DFT results

Q: What does DD-PBE0 on HSE06 geometries give for interstitial Rh in diamond cubic Si [Fd-3m] (charge +1, spin 1, about Td symmetry, nucleus: Si with 4 Si at 2.36 Å, 6.08 Å from the atom with the most spin, mean of 24 alike) (remark: the isotropic part lacks core polarization)?
A: The ²⁹Si isotropic hf coupling (Axx + Ayy + Azz)/3 is -0.56 MHz and the silicon-29 dipolar hyperfine coupling constant (A∥ − A_iso)/2 is -0.54 MHz.

Q: What does PBEsol on HSE06 geometries give for P incorporated on the C sublattice paired with O at an interstitial site in 4H-SiC (4H polytype, charge 0, spin 1/2, on the quasi-cubic site of C, about C1 symmetry, nucleus: Si with 4 C at 1.91 to 1.93 Å, 3.18 Å from the atom with the most spin) (remark: this charge is never the stable one; probably depends on the cell's size; sensitive to the k-mesh; the isotropic part lacks core polarization)?
A: The ²⁹Si isotropic hf coupling (Axx + Ayy + Azz)/3 is -46.9 MHz and the silicon-29 dipolar hyperfine coupling constant (A∥ − A_iso)/2 is -0.23 MHz.